When gaseous RhCp(CO)(PF3) (name: carbonyl(cyclopentadienyl)(trifluorophosphine)rhodium) is calculated with G0W0@ωB97X-D3(BJ)//ωB97X-D3(BJ) (remark: not checked against measurements), the electron binding energy of occupied level 25, numbered downward from the highest with degenerate levels taken together is 23.0 eV, the electron binding energy of occupied level 26, numbered downward from the highest with degenerate levels taken together is 27.4 eV, the electron binding energy of occupied level 27, numbered downward from the highest with degenerate levels taken together is 34.4 eV, the electron binding energy of occupied level 28, numbered downward from the highest with degenerate levels taken together is 38.0 eV and the electron binding energy of occupied level 29, numbered downward from the highest with degenerate levels taken together is 39.5 eV. We ran rev-vdW-DF2 on an ordered monolayer of the silanetriol C10H7F17O3Si (O-H* + R-Si(OH)3 → O-Si(OH)2R* + H2O, R = 1H,1H,2H,2H-perfluorodecyl) on α-quartz SiO2(10-10) with 7.6 vicinal silanols per nm² (3.82 molecules per nm², 1 per cell) (remark: this kind of calculation missed its lab check; such changes were mostly too negative; the silanes aren't cross-linked) and found that its Φ_coated − Φ_uncoated (step in E_vac at zero band bending) is 2.05 eV. When a chromium-for-lanthanum substitution (Cr(La)) in A-lanthanum(III) oxide (charge 0, spin 3/2, about Cs symmetry, nucleus: O with 1 Cr at 1.94 Å and 3 La at 2.47 to 2.54 Å, 1.94 Å from the atom with the most spin) is calculated with HSE, the isotropic ¹⁷O HFCC is -6.80 MHz, the anisotropic part b of the ¹⁷O hyperfine interaction (A∥ = a_iso + 2b) is 2.42 MHz, the oxygen-17 quadrupole coupling constant (QCC) is 1.01 MHz, the electric field gradient asymmetry parameter is 0.23, the integrated spin magnetization in the atom's Voronoi volume is 0.041 electrons and the PAW-sphere s spin population of the atom is 0.002 electrons. We ran r²SCAN on HSE06 geometries on a niobium-for-gallium substitution (Nb(Ga)) in wurtzite gallium mononitride [P63mc] (charge 0, spin 1, about C3v symmetry, nucleus: Ga with 4 N at 1.93 to 1.96 Å, 3.32 Å from the atom with the most spin, mean of 3 alike) and found that its ⁶⁹Ga quadrupolar coupling constant C_Q is -4.80 MHz and its integrated spin magnetization in the atom's Voronoi volume is 0.013 electrons. We ran r²SCAN on a Ga atom (bonded to 4 O; 3.64 Å from the defect) at an O vacancy (charge 0; the missing O was bonded to 1 In, 1 Ga and 2 Zn; nearest metals Zn at 1.7 Å, In at 1.7 Å, Zn at 1.8 Å, Ga at 2.4 Å and Ga at 3.6 Å) in amorphous 1:4:1 indium-gallium-zinc oxide (remark: such values missed their lab check; a learned potential made the glass) and found that its quadrupole interaction constant C_Q of the ⁷¹Ga nucleus is 11.2 MHz and its quadrupolar asymmetry parameter η_Q is 0.40. We ran rev-vdW-DF2 on the reaction CH3CH2I* → CH2CH2I* + H* on Rh(111) precovered with 3.0 PF3 per nm² (1.01 nm² cell) (remark: this method missed its lab check on clean surfaces' barriers; any barrier to entering the layer is left out; further bonds break past the saddle) and found that its E_TS − E(gas-phase reactant) is -0.55 eV. We ran PBEsol ΔSCF on r²SCAN+rVV10 geometries on an Al atom (in CH3Al; bonded to C, and to 4 Ta of the surface) of the adsorbed product of the step AlMe2* → AlMe* + Me* (earlier: AlMe3 monomer dissociates at its bond to Me) on clean Ta(110) surface (coverage 0.81 per nm²) (remark: not checked against measurements; the product may have lower forms) and found that its core-level Al 2p3/2 binding-energy shift (relative to Al bonded to 3 C in gaseous AlMe3, after adding the adsorbate-free surface's work function) is -2.35 eV. We ran GGA-PBEsol on the band of the Hf-O stretch of OH bonded to Hf (one mode per cell) at the reacting site before the step O-H* + Si2Cl6 → O-Si(SiCl3)Cl2* + HCl (SiCl3 = trichlorosilyl) on hydroxylated monoclinic HfO2(-111), with 2.3 terminal OH and 2.3 bridging OH per nm² (1.3 nm² cell) (remark: not checked against measurements; less sure, as it couples to atoms that were held; rough, from few k-points) and found that its IR intensity per cell summed over both in-plane directions is 26 km/mol.